First-principles data

3C-Ag, -2% uniaxial strain along [001]; GGA-PBE; ρ: 10.10 g/cm^3; average nearest-neighbor distance: 2.914 Å; smallest first-neighbour distance of silver: 2.914 Å; maximum first-shell bond length around silver: 2.956 Å; mean lateral strain ε_lat: 0.862 %; vs expt.: unstrained Ag (Fm-3m): density 10.5 g/cm³ (pure)
Ba2FeNbO6 in #123; MACE-MPA-0 (machine-learned potential) (remark: without LO-TO splitting); highest Γ-point phonon frequency: 637 cm⁻¹
TiNb in #141; PW91; computed band-gap energy: 0.00 eV
Ga5AlAs6 in #21, -2% biaxial strain in the (001) plane; GGA-PBE; a-axis lattice constant: 5.648 Å; b-axis lattice constant: 16.94 Å; c-axis length: 5.865 Å; ρ: 4.884 g/cm^3; average nearest-neighbor distance: 2.473 Å; smallest first-neighbour distance of aluminum: 2.466 Å